{"compound": "CeLi₈O₆", "space_group": "R3̄, rhombohedral", "system": "V_{Li}[0] (3-fold site), 30-atom cell, μi = μi(pure element)", "method": "GGA-PBEsol", "formation energy [eV]": 3.97}
{"compound": "Cd₇S₅Se₂", "space_group": "R3m, rhombohedral", "system": "Se_{S}[0] (site 1 of 5), 42-atom cell, μi = μi(pure element)", "method": "LDA", "remark": "doubtful: it includes the strain energy of another functional's geometry", "formation energy [eV]": 0.13}
{"compound": "PbPd₂Y₂(100)", "space_group": "P4/mbm, tetragonal", "system": "11.6 Å thin film", "method": "vdW-DF-cx", "remark": "doubtful", "density of states within about 0.2 eV of the Fermi level [states/eV per atom]": 0.526}
{"compound": "PbSnSTe", "space_group": "R3m", "method": "GGA-PBE", "volume [Å³/atom]": 30.0}
{"compound": "AsGaInSb(112̄0)", "space_group": "P3m1, trigonal", "system": "6.4 Å thin film", "method": "GGA-PBEsol", "mean distance to the nearest neighbour [Å]": 2.563, "distance between the film's outermost nuclei [Å]": 5.116, "shortest distance between two atoms [Å]": 2.455}
{"compound": "AlCu", "space_group": "P2₁/m, monoclinic", "system": "Al_{Cu}[0] (12-fold site), 32-atom supercell, Cu-rich conditions", "method": "MACE-MPA-0 (machine-learned potential)", "formation energy [eV]": 0.66}
{"compound": "Bi₂S₃Sb₂Se₃", "space_group": "Pm, monoclinic", "method": "PBEsol+D3(BJ)", "remark": "doubtful: the gap is so narrow that the bands may be inverted", "mean electron effective mass [m_e]": 0.35}
{"compound": "HfSe₄Ti", "space_group": "C2/m, monoclinic", "system": "2D slab, 1L nanosheet", "method": "rVV10", "formation energy [eV/atom]": -1.06}
{"compound": "CaMnSn(100)", "space_group": "P4/nmm, tetragonal", "system": "11.1 Å thin film", "method": "r²SCAN", "remark": "not the ground state", "net magnetic moment [μB/atom]": 1.43}
{"compound": "L10 FeNi(110)", "system": "5.2 Å thin film", "method": "GGA-PBEsol", "work function [eV]": 4.76}
{"compound": "AlGaO₃(100)", "space_group": "Pmn2₁, orthorhombic", "system": "10.7 Å thin film", "method": "HSEsol", "remark": "doubtful: the cells may differ in a second way, such as a distortion that only some of them made, so their differences needn't come from the stated change", "ionization energy [eV]": 8.19}
{"compound": "YAlSi", "space_group": "Cmcm", "method": "WC", "density of states within about 0.2 eV of the Fermi level [states/eV per atom]": 0.280}
{"compound": "half-Heusler ScPtSb", "space_group": "F-43m", "system": "Au substituting for Pt, 1 in 8", "method": "LDA", "remark": "doubtful", "net spin moment of the cell [μB]": 0.000, "largest spin moment on one atom [μB]": 0.000}
{"compound": "PtIn2", "space_group": "Fm-3m", "system": "(111) surface, 18.7 Å film", "method": "GGA-PBE", "mean distance to the nearest neighbour [Å]": 2.792, "distance between the film's outermost nuclei [Å]": 16.81, "shortest distance between two atoms [Å]": 2.778}
{"compound": "GaInSe₂", "space_group": "P3̄m1, trigonal", "system": "2D slab, 1L nanosheet", "method": "PBE+D3(BJ)", "mean distance to the nearest neighbour [Å]": 2.574, "height between the outermost atoms [Å]": 5.132, "lattice constant a [Å]": 3.892}
{"compound": "Co₂Cu", "space_group": "P2/m, monoclinic", "method": "PET-OMat-S (machine-learned potential)", "lowest optical phonon at the zone centre (negative if imaginary) [cm⁻¹]": 104.1}
{"compound": "brucite H₂MgO₂", "space_group": "P3̄m1, trigonal", "system": "2D slab, 1L nanosheet", "method": "MACE-MPA-0+D3(BJ) (machine-learned potential)", "cleavage energy [J/m2]": 0.49}
{"compound": "C₄NbTa₃", "space_group": "Cmmm, orthorhombic", "system": "Nb_{Ta}[0] (site 1 of 2), periodic cell with 32 atoms", "method": "r²SCAN+SOC", "density of states within about 0.4 eV of the Fermi level [states/eV per atom]": 0.316}
{"compound": "NbN (niobium nitride)", "system": "(101̄0)-oriented slab, around 8 Å in thickness", "method": "LDA", "work function [eV]": 3.92}
{"compound": "CdSe₅Zn₄", "space_group": "Cm, monoclinic", "method": "GGA-PBEsol", "hole mass (harmonic mean over directions) [m_e]": 0.273}
{"compound": "L10 GaTi", "system": "Oᵢ[0], periodic cell with 32 atoms", "method": "GGA-PBEsol", "largest shift of a host atom [Å]": 0.230}
{"compound": "monoclinic gallium(III) sulfide(010)", "system": "9.6 Å thin film", "method": "LDA", "remark": "doubtful: it includes the strain energy of another functional's geometry", "surface energy [J/m2]": 0.63}
{"compound": "C₆Hf₂Si₃Ti", "space_group": "P31m, trigonal", "method": "GGA-PBE", "volume [Å³/atom]": 12.7}
{"compound": "Hg₂Mg₃Se₆Zn", "space_group": "P1, triclinic", "method": "MACE-MPA-0 (machine-learned potential)", "volume [Å³/atom]": 27.8}